Simulation summary

## reaction Ru(C6H6)(tmm)* → Ru(CH2C(CH)CH2)(C6H6)* + H* on Ru(0001) precovered with 10.1 O per nm², 1.59 nm² cell, tmm: trimethylenemethane
harmonic transition-state theory on RPBE//rev-vdW-DF2 results
remark: may be too fast, as any rise to the separated fragments isn't counted; the reactant is unbound in this method, so this means little
decadic logarithm of the forward rate coefficient in s⁻¹ at 200 °C: 1.1
decadic logarithm of the forward rate coefficient in s⁻¹ at 300 °C: 3.2
decadic logarithm of the forward rate coefficient in s⁻¹ at 400 °C: 4.8